Formula	System	Theory	Remark	Oxygen 1s ionisation energy referred to the adsorbate-free surface's vacuum level after calibration against a single measured line [eV]	O 1s BE shift from the substrate signal [eV]
(101)-oriented α-cristobalite SiO2 with a single-silanol surface concentration of 4.9 × 10¹⁴ cm⁻²	surface O atom (bonded to Si, and to Al of the adsorbate; level with the adsorbate-free surface's top heavy atom) beside reacted Al(NMe2)3 (turned into C6H19AlN3 (with H from the slab, on O)), areal coverage of 0.61 per square nanometer	PBEsol ΔSCF on r²SCAN+rVV10 geometries	its lab check passed, but had no case like this; other products may be lower	536.77	-1.17